compound & symmetry & case & theory & result \\
\hline
Ag-Al compound AgAl & Fd-3m & - & r²SCAN & density of states within about 0.2 eV of the Fermi energy 0.278 states/eV per atom \\
V4Rh4Co & I4/mmm & Cu substituting for Rh, 1 in 12 & r²SCAN & ΔE_sub 1.03 eV \\